DFT results

Crystal	System	Theory	Remark	ω_max of H (harmonic) [cm-1]	Bader atomic charge of H [e]
amorphous InGaZnO₄ containing an H_i defect	charge state -1, H bonded to Zn (1.60 Å) and In (1.96 Å), closest O 2.56 Å away from H	r2SCAN meta-GGA	a learned potential made the glass; this method's wavenumbers just missed their lab check	1628	-0.43